formula; symmetry; system; theory; computed VBM–CBM gap [eV]
rhombohedral B7NP6; R3; same cell size and shape as B7NAs6; HSE; 2.5